Simulation summary

According to HSE06 hybrid DFT, SrCaSiO<sub>4</sub> (P2<sub>1</sub>/c) has a theoretical smallest valence-to-conduction band separation at the same k-point of 6.22 eV, a crystallographic density D<sub>x</sub> of 3.98 g/cm^3 and an energy relative to competing phases of 22 meV atom⁻¹. In the lab, SrCaSiO4 (α'L, Pna21) shows a density of 3.946 g/cm³ (X-ray density).

According to HSE06 hybrid DFT, Ca2H3Br (R-3m) has a theoretical smallest valence-to-conduction band separation at the same k-point of 1.83 eV.

At the r2SCAN meta-GGA level, CsOsO<sub>3</sub> (P6<sub>3</sub>/mmc) shows a theoretical smallest valence-to-conduction band separation at the same k-point of 1.00 eV.

At the r2SCAN meta-GGA level, AcPaO<sub>4</sub> (R-3m) shows a theoretical smallest valence-to-conduction band separation at the same k-point of 3.77 eV.

According to HSE06 hybrid DFT, WCl6 (R-3) has a theoretical smallest valence-to-conduction band separation at the same k-point of 2.67 eV.

At the HSE06 hybrid DFT level, Na<sub>2</sub>HfSe<sub>3</sub> (C2/m) shows a theoretical smallest valence-to-conduction band separation at the same k-point of 2.60 eV.

At the HSE06 hybrid DFT level, Sr<sub>2</sub>HgPb (Fm-3m) shows a theoretical smallest valence-to-conduction band separation at the same k-point of 0.35 eV.

According to HSE06 hybrid DFT, Na<sub>6</sub>BiH<sub>2</sub>Br (Fm-3m) has a theoretical smallest valence-to-conduction band separation at the same k-point of 1.93 eV.

According to HSE06 hybrid DFT, ordered CaGe<sub>0.5</sub>Si<sub>0.5</sub>N<sub>2</sub> (Cm) has a theoretical smallest valence-to-conduction band separation at the same k-point of 3.67 eV and a crystallographic density D<sub>x</sub> of 3.93 g/cm^3.